Simulation summary

| crystal | space group | case | theory | hydrostatic tensile stress (at 0.8% mean linear strain) [GPa] | hydrostatic tensile stress (at 2% mean linear strain) [GPa] | hydrostatic tensile stress (at 3% mean linear strain) [GPa] | hydrostatic tensile stress (at 3.5% mean linear strain) [GPa] | hydrostatic tensile stress (at 4% mean linear strain) [GPa] | hydrostatic tensile stress (at 4.4% mean linear strain) [GPa] |
|---|---|---|---|---|---|---|---|---|---|
| rhombohedral GeTe | R3m, #160 | polar rhombohedral structure, in hydrostatic tension | DFT (r2SCAN) | 0.59 | 1.26 | 1.55 | 1.64 | 1.67 | 1.70 |